Computed values

Mo(C2H5)I3 adsorbed on Mo(110); rev-vdW-DF2 (remark: some starts fell apart, so it may be short-lived); longest Mo–I bond in the adsorbed species 3.00 Å